Computed values

According to hybrid DFT (HSE06), a defect pair of a substitutional Si impurity and a single vacancy (SiC–VC) in cubic diamond (C) (charge 0, spin 1, about D3d symmetry, nucleus: C with 4 C at 1.52 to 1.55 Å, 1.52 Å from the atom with the most spin, mean of 12 alike) has a principal ¹³C hyperfine value (smallest in size) of -0.60 MHz, a principal ¹³C hyperfine value (middle in size) of -3.29 MHz, a principal ¹³C hyperfine value (largest in size) of -4.02 MHz and a core-polarization part of the isotropic ¹³C hyperfine coupling of -0.72 MHz.